{"formula": "single adatom of Ag at a step of type A (square microfacet) on Ti(0001)", "xc": "r2SCAN+rVV10", "remark": "this method missed its lab check on barriers", "hopping barrier on the upper terrace [eV]": 0.030, "hopping barrier along the step's foot [eV]": 0.208, "barrier for descending the step by a hop, from its upper edge [eV]": 0.610, "Ehrlich-Schwoebel barrier by a hop (descent saddle less terrace saddle) [eV]": 0.613, "barrier for descending the step by exchange, from its upper edge [eV]": 0.389, "Ehrlich-Schwoebel barrier by exchange (descent saddle less terrace saddle) [eV]": 0.392}